First-principles data

L12 Pd$_3$Ti / r²SCAN / electron occupation of the 3d subshell per titanium atom 2.7 / occupied Ti 3d band center relative to the Fermi level -3.12 eV / electron occupation of the 4d subshell per palladium atom 9.3 / occupied Pd 4d band center relative to the Fermi level -3.84 eV